Calculated properties

| Crystal | Space group | System | Method | Result |
|---|---|---|---|---|
| orthorhombic Cu3 Ge1 La2 | Fmmm, no. 69 | neutral Ge vacancy, supercell of 36 atoms | GGA-PBEsol | near-Fermi-level density of states (DOS, window half-width ≈ 0.4 eV) 0.707 states/eV per atom |
| cubic Cu4 Dy1 In1 | F-43m, no. 216 | - | GGA-PBEsol | near-Fermi-level density of states (DOS, window half-width ≈ 0.4 eV) 1.165 states/eV per atom; spin polarisation near the Fermi level -78.80 %; maximum spin magnetic moment on a single atom 4.749 Bohr magnetons |
| hexagonal Nb1 S8 Ta2 W1 | P-6m2, no. 187 | - | mBEEF | near-Fermi-level density of states (DOS, window half-width ≈ 0.4 eV) 0.489 states/eV per atom |
| monoclinic Ca3 In3 Zn8 | C2/m, no. 12 | substitutional Si on the In site (8-fold site), 1 out of 6 | MVS | near-Fermi-level density of states (DOS, window half-width ≈ 0.4 eV) 0.354 states/eV per atom |
| triclinic C7 Hf5 Ti2 | P-1, no. 2 | - | vdW-DF3-opt2 | near-Fermi-level density of states (DOS, window half-width ≈ 0.4 eV) 0.156 states/eV per atom |
| hexagonal C2 Nb4 P1 Sn1 | P-6m2, no. 187 | - | GGA-PBEsol | near-Fermi-level density of states (DOS, window half-width ≈ 0.4 eV) 0.422 states/eV per atom |
| monoclinic Mo1 Se2 Te10 Ti4 W1 | Cm, no. 8 | - | r²SCAN | near-Fermi-level density of states (DOS, window half-width ≈ 0.4 eV) 0.695 states/eV per atom |
| tetragonal Al4 Ta2 Zr1 | I4/mmm, no. 139 | neutral Ta vacancy, supercell of 28 atoms | HSE | near-Fermi-level density of states (DOS, window half-width ≈ 0.4 eV) 0.373 states/eV per atom |